First-principles data

Crystal	Theory	Remark	Transition level above valence band (0/-1) [eV]	Transition level below conduction band (0/-1) [eV]	Transition level relative to the vacuum level (0/-1) [eV]
Sn vacancy in free-standing puckered monolayer SnSe	rev-vdW-DF2	depends on the cell's size; one charge is never the lowest in HSE06 (negative U); such values missed their lab check	-0.08	1.09	-4.61